zincblende InP in F-43m, substitutional Sb on the In site, in the q = 0 charge state; DFT (r2SCAN) (remark: such values missed their lab check, which had only other elements; one k-point can split like atoms by about 0.3 eV); initial-state P 2p binding-energy shift from the perfect crystal (mean over 3 atoms 2.7 Å from the defect's centre, the lower in value of 2 sorts there) -0.02 eV; initial-state P 2p binding-energy shift from the perfect crystal (one atom 2.7 Å from the defect's centre, the higher in value of 2 sorts there) 0.19 eV; initial-state In 3d binding-energy shift from the perfect crystal (mean over 8 atoms 4.2 Å from the defect's centre, the lower in value of 2 sorts there) -0.01 eV; initial-state In 3d binding-energy shift from the perfect crystal (mean over 3 atoms 4.2 Å from the defect's centre, the higher in value of 2 sorts there) 0.07 eV; initial-state P 2p binding-energy shift from the perfect crystal (mean over 3 atoms 4.8 Å from the defect's centre) 0.04 eV; initial-state P 2p binding-energy shift from the perfect crystal (one atom 4.9 Å from the defect's centre) 0.04 eV
the gas-phase dissociative electron attachment e⁻ + Cu(PH3) → Cu⁻ + PH3; B2GP-PLYP-D3(BJ)//ωB97X-D3(BJ) (remark: not checked against measurements); thermochemical threshold energy at 0 K -0.57 eV
gas-phase dissociative ionization e⁻ + Mo(CO)5(PMe3) → Mo(CO)5⁺ + PMe3 + 2 e⁻; r2SCAN-D4//ωB97X-D3(BJ) (remark: not checked against measurements); thermochemical threshold energy at 0 K 10.47 eV
homogeneous gas reaction TiF₄ + SiCl₃ → TiF₃ + SiCl₃F (abstraction route); PW6B95-D3(BJ)//ωB97X-D3(BJ) (remark: the same calculation in ωB97M-V missed its lab check on transition metals' reaction enthalpies); reaction enthalpy at 298 K -94.6 kJ/mol
polar orthorhombic (Pca2_1) HfO₂, Y on 6.25% of cation sites, Sc on 6.25% of cation sites, compensating O vacancies on 3.12% of O sites, at zero stress, single quasirandom Hf₂₈Y₂Sc₂O₆₂ supercell without domain walls, tensor axes: 1 long axis, 3 along P (P = 0 in fluorite); DFT (PBEsol) (remark: not checked against measurements); piezoelectric constant e33 -1.00 C/m²; piezoelectric constant e31 -0.88 C/m²; piezoelectric constant e32 -1.16 C/m²; piezoelectric constant e15 -0.04 C/m²; piezoelectric constant e24 0.62 C/m²
surface reaction IrCl_ad → Ir_ad + Cl_ad on I/Ir(111) (I precoverage 5.8 atoms nm⁻²), slab area 1.03 × 10⁻¹⁴ cm² per cell; harmonic transition-state theory on rev-vdW-DF2 (remark: this method missed its lab check on clean surfaces' barriers); log10 of the forward rate constant in s⁻¹ (200 °C) 7.5; log10 of the forward rate constant in s⁻¹ (300 °C) 8.4; log10 of the forward rate constant in s⁻¹ (400 °C) 9.0; log10 of the backward rate constant in s⁻¹ (300 °C, per site at unit coverages) 6.0
extra Zn atom in porous organosilicate dielectric (SiCOH) with 2 CH3 : 3 Si, net charge +1, Fermi energy at midgap, cell average over ground-state sites; r2SCAN+rVV10 on r2SCAN geometries (remark: not checked against measurements; the glass is a bond-switching model); solution energy (against bulk Zn) 2.47 eV; solution energy (against a free Zn atom) 0.78 eV
amorphous Si3N4 with 4.3 NH2 and 4.3 NH per nm², etch step (*N)2(*NH)Si(NH2) + HF(g) → (*N)2SiF(NH2)···*NH2 (HF adding across the Si-N back bond (to *NH)), at the Si that starts bonded to N at 1.71, N at 1.71, N at 1.81 and N at 1.85 Å, 1.16 nm² cell; r2SCAN+rVV10 (remark: its edge-sharing tetrahedra may be unusually reactive; one patch of a glass that a learned potential made; one site of one small amorphous model; other bonds change too; the surface is metastable, as it has a lower form); zero-point correction to the reaction energy (from the separated reactants to the product) 0.14 eV
Si₀.₅Ge₀.₅(100)-(2×1) with one Cl per dimer atom, etch step (*Ge)2GeCl2 + HCl(g) → (*Ge)GeCl3 + *GeH (HCl breaking the Ge-Ge back bond; once the site has reacted with 1 Cl2), at a site where one Ge atom starts bonded to Cl at 2.14, Cl at 2.25, Ge at 2.43, Ge at 2.53 Å, 1.22 nm² cell; RPBE//r2SCAN+rVV10 (remark: r2SCAN+rVV10 missed its lab check on barriers; includes the strain of a crowded layer; one random arrangement of the alloy); activation barrier (from the adsorbed state) 1.35 eV; transition-state energy (relative to the separated reactants) 1.21 eV; reverse barrier 1.24 eV
C overlayer of adatoms on Al-terminated NiAl(100), slab area 1.0 × 10⁻¹⁴ cm² per cell; rev-vdW-DF2 (remark: the surface itself rearranges); work function (9.0 per nm²) 4.33 eV; mean Bader charge per adsorbate (9.0 per nm²) -2.56 e
decomposition of surface-bound CH₃NC to surface-bound CH₂NC and hydrogen adatom on W(110); RPBE//rev-vdW-DF2 (remark: not checked against measurements); reaction energy (each species adsorbed separately) 0.15 eV
gas-phase dissociation mmp → CH3OCH2C(CH3)2 + O, parent molecule: 1-methoxy-2-methyl-2-propoxyl radical; ωB97M-V//ωB97X-D3(BJ) (remark: not checked against measurements); bond dissociation energy at 0 K 4.02 eV
amorphous-phase Si₄O₅N₂, one Cl2 molecule; r2SCAN on r2SCAN+rVV10 geometries (remark: not checked against measurements; a learned potential made the glass; for the intact gas, which may also react with the glass); solution energy at the lowest site (from the free gas, negative if bound, median over 5 cells) 0.35 eV
third transition state in the aqueous oxidation of the Ge-Si bond of GeH(GeH3)2-SiH3 (a cluster model of SiGe) by HO2⁻, 3 further explicit waters, etchant at 1 mol/L, multistep oxidation; at this point: Ge-O forms and O-O breaks; B3LYP-D4/C-PCM; Ge-Si distance (bond to the leaving group) 5.147 Å; magnitude of the imaginary frequency 381 cm-1; Ge-O distance (forming bond) 2.758 Å; angle between the forming bond and the bond to the leaving group 14 degrees
gas-phase dissociative ionization e⁻ + GeCl3(OtBu) → GeCl3 + OtBu⁺ (rearranged) + 2 e⁻; ωB97M-V//ωB97X-D3(BJ) (remark: not checked against measurements); thermochemical threshold energy at 0 K 9.50 eV
gas-phase reaction Be(NEtMe)2 → Be(NEtMe) + NEtMe; a collision-limit estimate on r2SCAN-D4//PBE0-D3(BJ) (remark: not checked against measurements); log10 of an upper bound on the high-pressure rate constant in s⁻¹ (200 °C) -23.7; log10 of an upper bound on the high-pressure rate constant in s⁻¹ (300 °C) -16.1; log10 of an upper bound on the high-pressure rate constant in s⁻¹ (400 °C) -10.7
tetragonal (P4mm) BaTiO₃(001) sandwiched between SrO-terminated SrRuO₃(001) electrodes under short-circuit conditions, 17 cation planes thick, ending in TiO2, cubic perovskite SrRuO3 strained to fit the film, abrupt single-domain model, with Hf in place of all the outermost cations at its top interface, polarized away from the top interface, planes counted from the interface that the polarization points away from; r2SCAN+rVV10 (remark: not checked against measurements); out-of-plane polar cation-anion offset in cation plane 13 0.10 Å; out-of-plane polar cation-anion offset in cation plane 14 0.08 Å; out-of-plane polar cation-anion offset in cation plane 15 0.10 Å; out-of-plane polar cation-anion offset in cation plane 16 0.09 Å; out-of-plane polar cation-anion offset in cation plane 17 0.06 Å
alpha-quartz SiO₂, complex of a H interstitial defect and substitutional As on the Si site, charge 0, C1 symmetry, local vibrational mode: the highest of 4, mainly a stretch of O-H; DFT (r2SCAN); isotope shift of the harmonic wavenumber (D in place of the defect's H) -971.5 cm-1; harmonic H/D wavenumber ratio (D in place of the defect's H) 1.372; isotope shift of the harmonic wavenumber (¹⁸O in place of ¹⁶O at an O 0.97 Å from the defect's H) -11.9 cm-1
clean W(110) vs. a-Si₃N₄, σ(NH₂) = 4.3 nm⁻², σ(NH) = 4.3 nm⁻², initial uptake of bis(ethylbenzene)molybdenum after the inhibitor trimethoxy(propyl)silane (100 Pa; a layer with a one-molecule gap in each cell wherever it stays), under 10 Pa of precursor; transition-state theory on rev-vdW-DF2//r2SCAN+rVV10 (no better than guessing on published processes) (remark: this method missed its lab check on sticking probabilities; first steps on ideal surfaces, not a film's selectivity; one patch of a glass that a learned potential made; the slab has a lower form; this approach missed its lab check on selectivity); log10 of the uptake rate on W(110) over that on Si3N4 (150 °C) 19.3
β-Ga₂O₃(010) slab with a fluorinated surface holding 11.6 F per nm², reaction Ga* + 3 F* + 2 H(Me2amd)(g) → Ga vacancy + GaF(Me2amd)2(g) + 2 HF(g) (Me2amd = N,N'-dimethylacetamidinate) at a top Ga atom (originally bonded to 3 F and 2 O), periodic surface cell, 1.37 nm² in area; RPBE//r2SCAN+rVV10 (remark: r2SCAN+rVV10 missed its lab check on which materials etch; the surface is metastable, as it has a lower form); overall reaction energy per atom removed 2.18 eV
amorphous HfO₂/amorphous InGa₃Zn₂O₈ heterostructure, In atom (bonded to 5 O at 2.06 to 2.22 Å; 2.2 Å from the defect's centre; 1.0 Å into the amorphous InGa3Zn2O8 from the interface) at an O vacancy (charge +2; 2.5 Å into the amorphous InGa3Zn2O8 from the interface) in a stack; HSE06 ΔSCF (remark: atoms' shifts narrowly missed their lab check; one small model of the interface; includes a wider rearrangement of the stack); core-level In 3d binding-energy shift (relative to the same atom without the defect) 0.88 eV
bare amorphous InGaZnO₄ substrate, surface Zn atom (bonded to 3 O; 1.9 Å below the surface's top heavy atom; one of 2 alike); HSE06 ΔSCF on r2SCAN+rVV10 geometries (remark: its lab check passed, but had no case like this; one small patch, and a learned potential made the glass; its calibration, in a metal, may not carry over); core-level Zn 2p3/2 binding energy (from the vacuum level, calibrated to one measured line) 1028.32 eV
1T-PtSe₂-monolayer-supported Ta2 cluster, lowest-energy configuration found, surface reaction allowed; HSE06+D3(BJ)//r2SCAN+rVV10 (remark: the same calculation in r2SCAN+rVV10 missed its lab check; an atom lies within the surface; it reacts with the surface, and a lower structure may well be missing); binding energy per atom against isolated adatoms (positive if bound) 0.58 eV; binding energy per atom against free atoms (positive if bound) 7.95 eV
the reaction CNH* → CN* + H* on Si-terminated NbSi2(10-12); optB88-vdW//rev-vdW-DF2 (remark: not checked against measurements); reaction energy (each species adsorbed separately) 0.23 eV